Simulation summary

## CaAu2AgZn2 in P-3m1
r2SCAN+D3(BJ)-ATM results
electronic DOS in a window of about ±0.4 eV centered on the Fermi energy: 0.347 states/eV per atom

## SnTiNb2S8 in C2, Bi-for-Sn substitution (BiSn), 1/4 substitution
r2SCAN results
electronic DOS in a window of about ±0.4 eV centered on the Fermi energy: 0.429 states/eV per atom

## UFe2Si2 in I4/mmm, Mn-for-Fe substitution (MnFe), 1/10 substitution
PBEsol results
electronic DOS in a window of about ±0.4 eV centered on the Fermi energy: 1.274 states/eV per atom
electron spin polarization in an energy window around EF: 23.78 %
M_tot per cell: 2.916 μ_B
largest local magnetic moment (spin contribution): 0.845 μ_B

## Pt4GeSi in P4/mmm, neutral Si vacancy, 24-atom cell
BEEF-vdW results
electronic DOS in a window of about ±0.4 eV centered on the Fermi energy: 0.361 states/eV per atom

## ZrNiInSe3 in Cmcm, neutral antisite Ni on the Zr sublattice (NiZr), 36 atoms/cell
optB88-vdW results
electronic DOS in a window of about ±0.4 eV centered on the Fermi energy: 0.659 states/eV per atom

## ordered Sn0.5Ge0.25Si0.25 in Cm, neutral vacant Sn site (VSn) (next to 3 Ge and 1 Sn), 24 atoms/cell
r2SCAN results
electronic DOS in a window of about ±0.4 eV centered on the Fermi energy: 0.177 states/eV per atom

## VFe3 in Fmmm
PBEsol results
remark: doubtful
electronic DOS in a window of about ±0.4 eV centered on the Fermi energy: 1.007 states/eV per atom
electron spin polarization in an energy window around EF: -34.20 %
largest local magnetic moment (spin contribution): 2.086 μ_B

## Zr4IrGa in I422, neutral B interstitial, 24-atom cell
r2SCAN+SOC results
electronic DOS in a window of about ±0.4 eV centered on the Fermi energy: 0.931 states/eV per atom

## 1T-tantalum disulfide
optB88-vdW results
electronic DOS in a window of about ±0.4 eV centered on the Fermi energy: 0.481 states/eV per atom

## Ti3Hf2C2N3 in R-3m, neutral interstitial H atom (H(i)), 40 atoms/cell
r2SCAN results
electronic DOS in a window of about ±0.4 eV centered on the Fermi energy: 0.312 states/eV per atom

## HfCuSn in I4/mmm
LDA results
electronic DOS in a window of about ±0.4 eV centered on the Fermi energy: 0.383 states/eV per atom

## Ir4Rh2Co2Al7Ga in R-3m, large pair separation
TM results
remark: doubtful
electronic DOS in a window of about ±0.4 eV centered on the Fermi energy: 0.381 states/eV per atom

## NbS (niobium monosulfide) in P-3m1, Na-for-Nb substitution (NaNb), 1/18 substitution
PBEsol results
electronic DOS in a window of about ±0.4 eV centered on the Fermi energy: 0.558 states/eV per atom

## Sc2Pt4AlSi3 in P-4m2
r2SCAN results
electronic DOS in a window of about ±0.4 eV centered on the Fermi energy: 0.488 states/eV per atom

## HfTiAsP in P-6m2, Sc substituting for Hf, 1 in 8
r2SCAN results
electronic DOS in a window of about ±0.4 eV centered on the Fermi energy: 0.361 states/eV per atom

## Ga3S4 in I41/amd
r2SCAN results
electronic DOS in a window of about ±0.4 eV centered on the Fermi energy: 0.259 states/eV per atom

## HfZr4Nb2N7 in Cm, neutral vacant Zr site (VZr) (site 4 of 4), 42 atoms/cell
HSE06 results
electronic DOS in a window of about ±0.4 eV centered on the Fermi energy: 0.272 states/eV per atom

## MoPd3Rh5 in Imm2
optB88-vdW results
electronic DOS in a window of about ±0.4 eV centered on the Fermi energy: 1.034 states/eV per atom

## Y2Pd3CuGa4 in P-4m2, neutral Pd vacancy (5-fold site), 30-atom cell
PBEsol results
electronic DOS in a window of about ±0.4 eV centered on the Fermi energy: 0.567 states/eV per atom

## ScHf3Te8 in C2/m, neutral N interstitial, 24-atom cell
r2SCAN+D3(BJ) results
electronic DOS in a window of about ±0.4 eV centered on the Fermi energy: 0.357 states/eV per atom

## ZrTi3C2S2 in P3m1, neutral vacant S site (VS) (next to 6 Ti), 32 atoms/cell
HSE06 results
electronic DOS in a window of about ±0.4 eV centered on the Fermi energy: 0.272 states/eV per atom

## HfNiP in P-6m2, Al-for-Ni substitution (AlNi), 1/12 substitution
HSE06 results
electronic DOS in a window of about ±0.4 eV centered on the Fermi energy: 0.345 states/eV per atom

## HfFe2Al in P4/mmm, Zr-for-Hf substitution (ZrHf), doped with 12.5% zirconium
r2SCAN results
remark: doubtful: the cells may be in different spin or electronic states, so their differences needn't come from the stated change
electronic DOS in a window of about ±0.4 eV centered on the Fermi energy: 0.588 states/eV per atom
electron spin polarization in an energy window around EF: -32.89 %
M_tot per cell: 7.018 μ_B
largest local magnetic moment (spin contribution): 1.511 μ_B

## Cs3Bi2 in C2/c, Sn substituting for Bi, 25% Sn
r2SCAN results
electronic DOS in a window of about ±0.4 eV centered on the Fermi energy: 0.842 states/eV per atom